Compound; Space group; Case; Theory; Total energy per atom referenced to zero strain [meV atom⁻¹]; Mean in-plane stress σ_∥ (positive = tensile) [GPa]
CoPdCu; P-3m1; -0.75% biaxial strain in the (0001) plane; EAM (force field); 1.270; -2.148